Calculated properties

crystal & space group & case & experiment & theory & remark & result \\
\hline
rutile TiO2 & - & - & bulk modulus = 222 GPa (rutile, 298 K) & PBEsol & - & bulk modulus 227 GPa \\
rhombohedral Sb4Te2Se & R-3m & constrained to the Bi4Te2Se lattice & - & r2SCAN & - & calculated direct band gap 0.218 eV \\
monoclinic HfO2 & C2/m & - & HfO2 (phase not stated): formation enthalpy = -3.845 eV/atom (298 K) & r2SCAN & doubtful: it includes the strain energy of another functional's geometry & heat of formation -3.85 eV atom⁻¹ \\
orthorhombic Cr2OSI2 & Pmm2 & - & - & r2SCAN+rVV10 & - & distance from Cr to its farthest first-shell neighbor 2.323 Å \\
monoclinic MnFe2Ni3 & C2/m & - & - & PBEsol & - & calculated bandgap energy 0.00 eV \\
trigonal Ge7C & P3m1 & - & - & PBEsol & doubtful: it includes the strain energy of another functional's geometry & heat of formation 0.35 eV atom⁻¹ \\
tetragonal Al2CoCu & P4/mmm & +2.4% axial strain in the [110] direction & - & MACE-MPA-0 (machine-learned potential) & without LO-TO splitting & highest phonon wavenumber at q = 0 (without LO–TO splitting) 348 cm⁻¹ \\
orthorhombic Cd4SSe2Te & Pmm2 & +2% axial strain in the [010] direction & - & PET-OMAD-S (machine-learned potential) & - & strain-induced change in total energy 1.648 meV per atom; uniaxial tensile stress (negative in compression) 0.910 GPa \\
ReSnS2Te2 & P-6m2 & - & - & rev-vdW-DF2 & - & volume per atom 23.7 Å^3/atom \\
trigonal CoCuAl3 & P3m1 & -1% biaxial strain parallel to (11-20) & - & PBEsol & - & electronic DOS in a window of about ±0.2 eV centered on the Fermi energy 0.274 states/eV per atom; strain-induced change in total energy 2.605 meV per atom; ⟨σ_∥⟩ (tension positive) -3.038 GPa \\
rhombohedral ZnSnN2 & R3m & +0.75% biaxial strain parallel to (11-20) & - & PBE & - & strain-induced change in total energy 1.061 meV per atom; ⟨σ_∥⟩ (tension positive) 1.743 GPa \\
rhombohedral InP & R-3m & at 12 GPa & InP (cubic, F-43m) at ambient pressure: electron mass = 0.08 m_e & LDA & doubtful: the gap is so narrow that the bands may be inverted & electron effective mass m* 0.22 mₑ \\